Simulation summary

r²SCAN+rVV10 gives the band of the bend of OH bonded to Si (mixed with the motion of the slab's own bonds; 2 modes per cell) at the reacting site after the step O-MoCl4* + BEt3 → O-MoEtCl3* + BEt2Cl (earlier: MoCl5 binds at O-H and loses Cl as HCl) on α-cristobalite SiO2(101) with 4.9 single silanols per nm² (1.6 nm² cell) (remark: such values missed their lab check in r2SCAN+rVV10; the product may have lower forms; less sure, as it couples to atoms that were held) a min. harmonic freq. in the band of 830 cm-1 and a maximum harmonic wavenumber among the band's modes of 854 cm-1.